Simulation summary

amorphous InGaZnO_x (In/Ga/Zn molar ratio 1/3/2), O atom (bonded to 2 In and 2 Ga; 3.28 Å from the defect) at interstitial H (charge -1; as a hydroxyl; nearest metals Ga at 2.4 Å, Zn at 2.7 Å, Ga at 2.9 Å, In at 3.1 Å and In at 3.2 Å) by HSE06 on r²SCAN geometries (remark: such values missed their lab check; a learned potential made the glass; metals trap two of the electrons, and in HSE06 such forms are almost never as stable as charge +1; includes a lasting rearrangement of the glass) => electric quadrupole coupling constant C_Q of the O-17 nucleus -2.11 MHz
wurtzite GaN, N vacancy (V$_\text{N}$), μ$_{tot}$(q = +1) = 0 μB, μ$_{tot}$(q = 0) = 1 μB by DFT-r2SCAN (remark: one charge would lose its carrier to a band) => mass-weighted displacement ΔQ between charge states +1 and 0 2.88 amu^½ Å, maximum atomic displacement between charge states +1 and 0 0.15 Å
I overlayer of adatoms on Si-terminated CoSi$_2$(111), 1.12 nm² surface supercell by rev-vdW-DF2 => Φ at 3.6 adsorbates per nm² 4.63 eV, mean net charge per adsorbate from Bader analysis, coverage 3.6 per nm² -0.27 e, Φ at 4.5 adsorbates per nm² 4.51 eV, mean net charge per adsorbate from Bader analysis, coverage 4.5 per nm² -0.27 e, Φ at 5.4 adsorbates per nm² 4.39 eV, mean net charge per adsorbate from Bader analysis, coverage 5.4 per nm² -0.27 e
amorphous In-Ga-Zn oxide (In:Ga:Zn = 1:3:6), In atom (with a share of the trapped electrons; neighbours O at 2.09, 2.29, 2.37 and 2.52 Å; nearest metal Zn at 2.97 Å; 1.81 Å from the defect) at an O vacancy (charge 0; the missing O was bonded to 2 In, 1 Ga and 1 Zn; nearest metals Zn at 1.8 Å, In at 1.8 Å, Ga at 2.3 Å, In at 2.6 Å and Zn at 3.3 Å) by HSE06 on r²SCAN geometries (remark: such values missed their lab check, which had only other elements; a learned potential made the glass; it may ionize in a larger cell) => ¹¹⁵In NMR quadrupolar coupling parameter C_Q -361 MHz, EFG asymmetry parameter η 0.39